When the band of the bend of CH bonded to two C and Ru (mixed with the C-C stretch of CH bonded to two C and Ru; the 4th highest in wavenumber of 5 such; one mode per cell) at the reacting site before the step O-Ru(C5H5)* + H2O → O-Ru(OH)* + CpH (earlier: RuCp2 binds at O-H and loses Cp as CpH) on (101) surface of α-cristobalite SiO2 with 4.9 Q³ silanols/nm² (slab model with a cell area of 1.6 nm²) is calculated with DFT-PBEsol (remark: such values missed their lab check in r2SCAN+rVV10), the harmonic vibrational frequency is 965 cm^-1.
We ran HSE06-D3(BJ) on the band of the O-H stretch of hydrogen-bonded OH bonded to Al and Hf (one mode per cell) at the reacting site after the step O-H* + HfCl4 → O-HfCl3* + HCl on (OH + H)/AlN(10-10) at full coverage (one OH atop each surface Al, one H atop each surface N) (slab model with a cell area of 0.9 nm²) (remark: the product may have lower forms) and found that its harmonic vibrational frequency is 3535 cm^-1.
We ran r²SCAN+rVV10 on the band of the Hf-Cl stretch of Cl bonded to Hf (mixed with the motion of the slab's own bonds; 2 modes per cell) at the reacting site before the step HfCl3* → HfCl2* + Cl* (earlier: HfCl4 dissociates at its bond to Cl) on bare α-Al2O3(0001) slab (slab model with a cell area of 1.4 nm²) (remark: such values missed their lab check in r2SCAN+rVV10; other bonds also changed, which the equation doesn't show; less sure, as it couples to atoms that were held) and found that its intensity-weighted average harmonic wavenumber is 384 cm^-1.
When the band of the antisymmetric deformation of CH3 bonded to two Zn (2 modes per cell) at the reacting site after the step AlMe2* → AlMe* + Me* (earlier: AlMe3 monomer dissociates at its bond to Me) on bare amorphous-InGaZnO4 surface (slab model with a cell area of 1.2 nm²) is calculated with rev-vdW-DF2 (remark: such values missed their lab check in r2SCAN+rVV10; one small patch, and a learned potential made the glass; the product may have lower forms), the intensity-weighted average harmonic wavenumber is 1404 cm^-1.
We ran rev-vdW-DF2 on the band of the Ge-H stretch of GeH bonded to Ge and two Si (one mode per cell) at the reacting site after the step Ge2H6(g) → Ge2H5* + H* (at the two atoms of one dimer (bare Ge and bare Ge)) on Si(001)-(2×1):H surface (termination intact outside the sites involved) (slab model with a cell area of 2.4 nm²) (remark: the product may have lower forms) and found that its harmonic vibrational frequency is 1976 cm^-1.
We ran DFT-r2SCAN on a Be atom occupying an In lattice site next to a N atom occupying a P lattice site in cubic InP (space group F-43m, no. 216) (charge +2, Cs symmetry, further mode above the host's phonon bands: the highest of 4, largest on a P with 4 In as neighbours) and found that its harmonic frequency is 359 cm^-1.
When a C atom occupying an O lattice site in B1 MgO (charge +4, C3v symmetry, local vibrational mode: the highest of 2) is calculated with HSE06 at r²SCAN's lattice (remark: its lab check passed, but had no case like this), the harmonic frequency is 996 cm^-1.
When the band of the Ga-N stretch of NH2 bonded to Ga (2 modes per cell) at the reacting site before the step N-H* + SiMe3(NMe2) → N-SiMe3* + HNMe2 on (NH2 + H)/GaN(10-10) at full coverage (one NH2 atop each surface Ga, one H atop each surface N) (slab model with a cell area of 1.0 nm²) is calculated with DFT-PBEsol, the intensity-weighted average harmonic wavenumber is 579 cm^-1.